Computed values

Crystal  Space group  Theory  Remark  ΔEf [eV atom⁻¹]
SrIr2SnSb  P4/nmm, No. 129  PET-OMAD-S (machine-learned potential)  -  -0.48
Sc2Ti2Cu8InGa3  I4/mmm  PET-OMat-S (machine-learned potential)  -  -0.12
Ba4PtAg2  C2/m, No. 12  r2SCAN+D3(BJ)-ATM  -  -0.41
Co4CN  Fdd2, No. 43  OFR2  doubtful: it includes the strain energy of another functional's geometry  -0.01
BaAs2Te2Se6  P-1  PET-OMat-S (machine-learned potential)  -  -0.38
Ca6Sc2Cu5Au3  I4mm  PBEsol  -  -0.33
Li3Ba2TaN4  C2/c, No. 15  LAK  doubtful: it includes the strain energy of another functional's geometry  -1.03
Sc4C2SbTe  P-6m2, No. 187  TM  doubtful: it includes the strain energy of another functional's geometry  -0.89